DFT results

| formula | system | theory | remark | energy of the initial state relative to the neutral dangling bond alone and NH3 in the gas [eV] |
|---|---|---|---|---|
| a Ge dangling bond (backed by two Ge and one Si) near the interface of SiO2 on relaxed Si0.25Ge0.75(001) | 0.5 Å into the Si0.25Ge0.75 from interface 2, total charge 0, reaction: Ge• + NH3 → Ge-NH2 + H | RPBE | one path at one site in one model; the bonds that change differ from those named; the released atom ends up bonded, not free; the reactants have a lower arrangement; not checked against measurements | 0.51 |